Calculated properties

Compound & Space group & Case & Theory & Remark & log10 of the equilibrium concentration of dissolved Br in atoms per host atom at 100 °C & log10 of the equilibrium concentration of dissolved Br in atoms per host atom at 400 °C & log10 of the equilibrium concentration of dissolved Br in atoms per host atom at 800 °C \\
\hline
orthorhombic RhSi & Pnma, No. 62 & point defect Br_{i}, host Si forced off its site and replaced there by Br, exposed to 1 bar HBr + 1 bar H2, compound formation suppressed & PBEsol on rescaled r2SCAN geometries & not checked against measurements; the lowest interstitial has a host atom off its site, which may take a high barrier to reach; the small cell strains the interstitial, raising its energy & -89.0 & -51.6 & -34.1 \\
trigonal Ta2N & P-31m, No. 162 & point defect Br_{i}, HBr and H2 partial pressures of 1 bar each, compound formation neglected & RPBE on rescaled r2SCAN geometries & not checked against measurements; the lowest interstitial has a host atom off its site, which may take a high barrier to reach; in the undisturbed crystal it would dissolve less, bind to vacancies more strongly and perhaps move faster; the small cell strains the interstitial, raising its energy & -118.4 & -68.0 & -44.6 \\